DFT results

Formula  Symmetry  System  Functional  Result  experiment
Ca6MnSc(BO3)6  P-1  -  r2SCAN+U  bulk elastic modulus 69 GPa  -
Sc3Ge4  Cmcm  wavelength: 633, thickness: 10  PBEsol  lowest plasma energy E_p over electric-field directions 2.65 eV; E_p,mid/E_p,max of the three principal plasma energies 0.90; optical reflectance for 633 nm light 53 %; negative of the ratio of the real to the imaginary part of the permittivity at 633 nm 0.00; CIE 1976 lightness (L*) 77; color coordinate a* 1  -
MgHg2ZnSe4  I-4  temperature: 300  HSE06  lattice thermal conductivity along the c axis at 300 K (BTE, HSE06) 1.36 W/(m·K)  -
SrCdZn2O4  I-42m  -  r2SCAN  net magnetic moment μ 0.00 μB/atom  -
Ag5Au4Zn2  P-1  -  r2SCAN  bulk elastic modulus 122 GPa  -
hafnia  Pbcn  temperature: 300  r2SCAN  lattice thermal conductivity along the most conductive direction at 300 K (BTE, r2SCAN) 15.19 W/(m·K); isotope-pure κ_ph at T = 300 K, averaged over directions (BTE, r2SCAN) 13.37 W/(m·K); four-phonon (4ph) share of scattering among the phonons responsible for heat transport at 300 K from the Peierls–Boltzmann equation in r2SCAN 3.4 %; MFP below which phonons contribute 50% of κ_lat at 300 K (r²SCAN, BTE) 43.2 nm; κ_L along a at 300 K (BTE, r2SCAN) 14.95 W/(m·K); b-axis κ_l at T = 300 K obtained by solving the BTE with the r²SCAN functional 9.66 W/(m·K)  HfO2 (monoclinic, P21/c): thermal conductivity = 1.14 W/(m K)
SiC4N4H10  P21  -  r2SCAN  net magnetic moment μ 0.00 μB/atom  -
hexagonal germania  -  -  r2SCAN+rVV10  bulk elastic modulus 44 GPa  bulk modulus = 34.3 GPa (quartz structure, isothermal, EXAFS compression)
LaAuCd  P-62m  -  PBEsol  computed band gap E_g 0.00 eV  -
Pr3NiGa  Pmc21  -  r2SCAN  bulk elastic modulus 54 GPa  -
monoclinic Cu2SiS3  Cc  -  strained cells' levels (r2SCAN, without spin-orbit coupling)  DP constant for holes 1.5 eV  -
Ti3SnO8  Immm  -  r2SCAN  modulus of elasticity in shear 110 GPa; modulus of elasticity 285 GPa  -
LiFeGe2O6  C2/c  -  r2SCAN+U  ρ 4.63 g/cm³; energy relative to competing phases 13 meV per atom  -
lead orthogermanate  P42/mbc  -  r2SCAN  average volume per atom 15.6 Å^3/atom  -
InAl3P4  P-43m  -  HSE06  net magnetic moment μ 0.00 μB/atom  -
AgZn2BO4  I-42m  -  r2SCANh  computed band gap E_g 1.84 eV  -